At the PBE0-D3(BJ)//ωB97X-D3(BJ) level, the reaction BH2(OH2)(g) + e⁻ → BH2⁺(g) + H2O(g) + 2e⁻ (remark: not checked against measurements; the neutral has a lower form) shows a reaction threshold energy from thermochemistry at 0 K of 9.09 eV.
According to r2SCAN-D4//ωB97X-D3(BJ), the dipolar dissociation (DD) channel e⁻ + GeH3(CF3) → [CF3]⁻ + [GeH3]⁺ + e⁻ (gas phase) (remark: not checked against measurements) has a reaction threshold energy from thermochemistry at 0 K of 9.67 eV.
At the r2SCAN-D4//ωB97X-D3(BJ) level, the electron-induced loss of a singly charged chlorine cation from gas-phase AsClBr2 leaving neutral AsBr2 and 2 free electrons (remark: not checked against measurements) shows a reaction threshold energy from thermochemistry at 0 K of 16.14 eV.
At the r2SCAN-D4//ωB97X-D3(BJ) level, dissociative electron ionisation of an isolated SnO molecule into Sn⁺, neutral O and 2 outgoing electrons (remark: not checked against measurements) shows a reaction threshold energy from thermochemistry at 0 K of 12.69 eV.
At the PBE0-D3(BJ)//ωB97X-D3(BJ) level, e + InF2Cl → F + InFCl+ + 2e (dissociative ionization, gas phase) (remark: not checked against measurements) shows a reaction threshold energy from thermochemistry at 0 K of 12.79 eV.
At the ωB97M-V//ωB97X-D3(BJ) level, the gas-phase dissociative ionization e⁻ + Mo(cod)(CO)2 → Mo(CO)2⁺ + cod + 2 e⁻ (cod: 1,5-cyclooctadiene) (remark: not checked against measurements; far from the other functionals) shows a reaction threshold energy from thermochemistry at 0 K of 9.48 eV.
At the ωB97M-V//ωB97X-D3(BJ) level, the gas-phase dissociative electron attachment e⁻ + GeHBr2 → GeHBr⁻ + Br (remark: not checked against measurements) shows a reaction threshold energy from thermochemistry at 0 K of 0.54 eV.
According to PBE0-D3(BJ)//ωB97X-D3(BJ), the gas-phase dissociative electron attachment e⁻ + ClNO → NCl⁻ + O (remark: not checked against measurements) has a reaction threshold energy from thermochemistry at 0 K of 4.61 eV.
According to PBE0-D3(BJ)//ωB97X-D3(BJ), the gas-phase dissociative electron attachment e⁻ + PMe2(NHMe) → PMe(NHMe) + CH3⁻ (remark: not checked against measurements) has a reaction threshold energy from thermochemistry at 0 K of 2.91 eV.
At the PBE0-D3(BJ)//ωB97X-D3(BJ) level, dissociative electron capture by RuF3(NH2) in the gas phase giving RuF3 + NH2⁻ (remark: not checked against measurements; a ground state's spin is unsure) shows a reaction threshold energy from thermochemistry at 0 K of 1.95 eV.
According to B2GP-PLYP-D3(BJ)//ωB97X-D3(BJ), the gas-phase ion-pair formation e⁻ + AlMe2(GeH3) → AlMe(GeH3)⁺ + CH3⁻ + e⁻ (remark: not checked against measurements) has a reaction threshold energy from thermochemistry at 0 K of 9.59 eV.
According to B2GP-PLYP-D3(BJ)//ωB97X-D3(BJ), the gas-phase dissociative electron attachment e⁻ + BMeCl2 → BCl2 + CH3⁻ (remark: not checked against measurements) has a reaction threshold energy from thermochemistry at 0 K of 4.49 eV.
According to PBE0-D3(BJ)//ωB97X-D3(BJ), the gas-phase dissociative ionization e⁻ + HNO → NO⁺ + H + 2 e⁻ (remark: not checked against measurements) has a reaction threshold energy from thermochemistry at 0 K of 11.44 eV.
According to PBE0-D3(BJ)//ωB97X-D3(BJ), the gas-phase dissociative ionization e⁻ + EtCOMe → CH3CH2C(O)CH2⁺ (rearranged) + H + 2 e⁻ (parent molecule: 2-butanone) has a reaction threshold energy from thermochemistry at 0 K of 10.69 eV.
At the CCSD(T)//ωB97X-D3(BJ) level, dissociative electron ionisation of isolated HCOOH (products: HCO, OH⁺, 2 e⁻) (parent molecule: formic acid) shows a reaction threshold energy from thermochemistry at 0 K of 17.53 eV.
According to r2SCAN-D4//ωB97X-D3(BJ), the electron-induced dipolar dissociation of gaseous GaH2 into H⁻ and GaH⁺ (remark: not checked against measurements) has a reaction threshold energy from thermochemistry at 0 K of 9.51 eV.
According to PBE0-D3(BJ)//ωB97X-D3(BJ), the gas-phase ion-pair formation e⁻ + NbCl3 → NbCl2⁺ + Cl⁻ + e⁻ (remark: not checked against measurements) has a reaction threshold energy from thermochemistry at 0 K of 8.82 eV.
According to PBE0-D3(BJ)//ωB97X-D3(BJ), the gas-phase dissociative ionization e⁻ + [AlMe2(OiPr)]2 → AlMe2(OiPr)⁺ + AlMe2(OiPr) + 2 e⁻ (remark: not checked against measurements) has a reaction threshold energy from thermochemistry at 0 K of 11.36 eV.
At the B2GP-PLYP-D3(BJ)//ωB97X-D3(BJ) level, the reaction TeO2Cl2(g) + e⁻ → TeO2Cl(g) + Cl⁻(g) (remark: not checked against measurements) shows a reaction threshold energy from thermochemistry at 0 K of -1.20 eV.
According to ωB97M-V//ωB97X-D3(BJ), the electron-induced dipolar dissociation of gaseous HfH2Cl2 into H⁻ and HfHCl2⁺ (remark: not checked against measurements) has a reaction threshold energy from thermochemistry at 0 K of 10.13 eV.
At the B2GP-PLYP-D3(BJ)//ωB97X-D3(BJ) level, the gas-phase dissociative ionization e⁻ + CH2OMe → HCHO⁺ + CH3 + 2 e⁻ (parent molecule: methoxymethyl radical) (remark: not checked against measurements) shows a reaction threshold energy from thermochemistry at 0 K of 11.15 eV.
At the CCSD(T)//ωB97X-D3(BJ) level, the gas-phase dissociative ionization e⁻ + GaMe2(OEt) → GaMe2⁺ + OEt + 2 e⁻ (remark: not checked against measurements; a structure keeps a stray imaginary mode) shows a reaction threshold energy from thermochemistry at 0 K of 10.18 eV.
According to r2SCAN-D4//ωB97X-D3(BJ), the gas-phase ion-pair formation e⁻ + HNsBu2 → NsBu2⁺ (rearranged) + H⁻ + e⁻ (parent molecule: di-sec-butylamine) (remark: not checked against measurements) has a reaction threshold energy from thermochemistry at 0 K of 7.62 eV.
At the CCSD(T)//ωB97X-D3(BJ) level, the gas-phase dissociative electron attachment e⁻ + GeMeBr → GeMe + Br⁻ (remark: not checked against measurements) shows a reaction threshold energy from thermochemistry at 0 K of 0.27 eV.
According to B2GP-PLYP-D3(BJ)//ωB97X-D3(BJ), the gas-phase ion-pair formation e⁻ + Pt(CO)2(CNMe) → Pt(CO)(CNMe)⁻ + CO⁺ + e⁻ (CNMe: methyl isocyanide) (remark: not checked against measurements) has a reaction threshold energy from thermochemistry at 0 K of 14.35 eV.
According to PBE0-D3(BJ)//ωB97X-D3(BJ), the reaction SO2I2(g) + e⁻ → SOI2(g) + O⁻(g) (remark: not checked against measurements) has a reaction threshold energy from thermochemistry at 0 K of 2.60 eV.
According to B2GP-PLYP-D3(BJ)//ωB97X-D3(BJ), the gas-phase dissociative electron attachment e⁻ + SiCl(OH)2 → SiCl(OH) + OH⁻ (remark: not checked against measurements) has a reaction threshold energy from thermochemistry at 0 K of 1.71 eV.
At the ωB97M-V//ωB97X-D3(BJ) level, the gas-phase dissociative electron attachment e⁻ + MoCl2(NCMe)2 → MoCl(NCMe)2 + Cl⁻ (NCMe: acetonitrile) (remark: not checked against measurements) shows a reaction threshold energy from thermochemistry at 0 K of 1.05 eV.
At the B2GP-PLYP-D3(BJ)//ωB97X-D3(BJ) level, the gas-phase dissociative ionization e⁻ + AlMe(PH3) → AlMe + PH3⁺ + 2 e⁻ (remark: not checked against measurements) shows a reaction threshold energy from thermochemistry at 0 K of 9.81 eV.
According to B2GP-PLYP-D3(BJ)//ωB97X-D3(BJ), the gas-phase EI fragmentation CH2=NH + e⁻ → [HCNH]⁺ + H + 2e⁻ (parent molecule: methanimine) (remark: this method's mean absolute error is over its lab check's limit) has a reaction threshold energy from thermochemistry at 0 K of 10.98 eV.
According to CCSD(T)//ωB97X-D3(BJ), e + SnClBr → Br + SnCl+ + 2e (dissociative ionization, gas phase) (remark: not checked against measurements) has a reaction threshold energy from thermochemistry at 0 K of 10.49 eV.
According to r2SCAN-D4//ωB97X-D3(BJ), the gas-phase dissociative ionization e⁻ + InH(OtBu) → In(OtBu)⁺ + H + 2 e⁻ (remark: not checked against measurements) has a reaction threshold energy from thermochemistry at 0 K of 9.09 eV.